LAK predicts that Cd6Se2STe3 (space group P31m) (remark: doubtful: it includes the strain energy of another functional's geometry) has an energy relative to the composition-weighted average of Cd2STe and Cd2SeTe in their P3m1 forms of -0.953 meV/atom.